First-principles data

At the rev-vdW-DF2 with spin-orbit coupling level, a PtSe2 monolayer on a polar CuInP2Se6 monolayer (√3×√3 on 1×1 cells, rotated by 30°, the polar layer strained to fit, as the polar layer's dipole switches from away from PtSe2 to toward it) (remark: not checked against measurements) shows a ΔVBO (PtSe2 VBM − polar-layer VBM) of -0.254 eV and a change in the atom-averaged electrostatic potential difference V(PtSe2) − V(polar layer) of 0.231 V.

At the rev-vdW-DF2 with spin-orbit coupling level, monolayer SnSe2 on a polar monolayer of CuInP2Se6 (√3×√3 on 1×1 cells, rotated by 30°, the polar layer strained to fit, as the polar layer's dipole switches from away from SnSe2 to toward it) (remark: not checked against measurements) shows a ΔVBO (SnSe2 VBM − polar-layer VBM) of -0.265 eV, a change in conduction band offset (SnSe2 CBM minus polar-layer CBM) of -0.212 eV and a change in the atom-averaged electrostatic potential difference V(SnSe2) − V(polar layer) of 0.240 V.

According to HSE06 on r²SCAN+rVV10 geometries, a MoS2 monolayer on a polar CuBiP2S6 monolayer (2×2 overlayer on a 1×1 polar layer strained to match it, going from the state polarized away from MoS2 to the state polarized toward it) (remark: not checked against measurements) has a ΔVBO (MoS2 VBM − polar-layer VBM) of -0.228 eV and a change in the atom-averaged electrostatic potential difference V(MoS2) − V(polar layer) of 0.284 V.

At the rev-vdW-DF2 with spin-orbit coupling level, the HfSe2/Ga2Se3 heterobilayer with polar α-In2Se3-type Ga2Se3 (1×1 overlayer on a 1×1 polar layer strained to match it, going from the state polarized away from HfSe2 to the state polarized toward it) (remark: not checked against measurements; rough, as the gap is nearly or fully closed) shows a ΔVBO (HfSe2 VBM − polar-layer VBM) of -0.769 eV, a change in conduction band offset (HfSe2 CBM minus polar-layer CBM) of -0.688 eV and a change in the atom-averaged electrostatic potential difference V(HfSe2) − V(polar layer) of 0.796 V.